DFT results

r²SCAN run on Li2AgF4 (Aea2) finished: atomic volume = 13 Å3/atom
r²SCAN run on BaRh2SnGe (P4/nmm) finished: atomic volume = 23 Å3/atom